Simulation summary

CrIn2TiO6 (space group P-6m2, No. 187) | DFT (LDA) | calculated density: 6.193 g cm⁻³ | average nearest-neighbor distance: 1.977 Å | lattice parameter along the a axis: 3.310 Å | lattice constant c: 12.02 Å | average of the 5 shortest interatomic distances from the Cr site: 1.927 Å
HfMoN2 (space group P3m1, No. 156) | MACE-MPA-0 (machine-learned potential) | enthalpy of formation: -0.86 eV per atom
ZrTi7Si8 (space group Amm2, No. 38), -0.8% isotropic strain within the (100) plane | DFT-PBEsol | mean atomic volume: 14.6 A^3/atom
BiMnO3 (space group P4mm, No. 99), under 6 GPa | DFT-PBEsol | DOS near EF (about ±0.2 eV): 0.303 states/eV per atom | spin polarization around the Fermi energy: -25.04 % | maximum atom-resolved spin moment: 3.271 μ_B [experimental value: BiMnO3 (monoclinic perovskite, C2) at ambient pressure: ordered moment = 3.2 μB (for Mn, 20 K, neutron powder diffraction)]
In2GaAs3 (space group Imm2, No. 44), strained +6.75% in shear between [001] and [100] | HSEsol (remark: doubtful: the gap is so narrow that the bands may be crossed or inverted) | computed band gap: 0.04 eV
NbW3Se5Te3 (space group Cm, No. 8) | r2SCAN+rVV10 | computed band gap: 0.00 eV
NbAlN2 (space group P3m1, No. 156), fixed NbVN2 cell | DFT-PBE | DOS near EF (about ±0.2 eV): 0.519 states/eV per atom | avg. Fermi velocity vF: 2.878 10⁵ m/s | orientationally averaged unscreened plasma frequency: 3.327 eV | intraband plasma frequency ωp (E ∥ ab): 3.349 eV | c-axis Drude plasma frequency: 3.283 eV | mean ρ0 × λ over crystal directions: 14.33 10⁻¹⁶ Ω m²
CaTiO3 (space group Pm-3m, No. 221), fixed SrTiO3 cell | GW (G₀W₀@LDA) | computed Eg (direct): 3.852 eV [experimental value: unstrained CaTiO3 (orthorhombic perovskite, Pnma): smallest direct gap = 3.5 eV (Gamma-Gamma, approximate)]
D023 HfAl3 | DFT-PBEsol | DOS near EF (about ±0.2 eV): 0.288 states/eV per atom
Cu2InGaO4 (space group C2/m, No. 12), -2% [001] uniaxial strain | DFT-r2SCAN (remark: doubtful) | hole conductivity effective mass (directional harmonic mean): 2.144 m_e
PbCaCd2O4 (space group P4/mmm) | DFT-PBEsol | mean atomic volume: 15.1 A^3/atom
Mg3SeTe2 (space group P-3m1) | DFT-PBEsol | enthalpy of formation: -0.95 eV per atom
Be2Zn3S3Se2 (space group R3m), -2.25% biaxial strain in the (0001) plane | DFT-r2SCAN | computed Eg (direct): 2.478 eV
Bi2Te (space group P4/nmm, No. 129) | PBE+D3(BJ) | mean atomic volume: 29.9 A^3/atom
CuAu-type NiPt | DFT-PBEsol | softest optical mode frequency at q = 0 (negative if unstable): 184.9 cm^-1
ScAl2N3 (space group P3m1, No. 156), (0001) in-plane biaxial strain of +2%, no out-of-plane cell relaxation | DFT-PBE | computed Eg (direct): 3.014 eV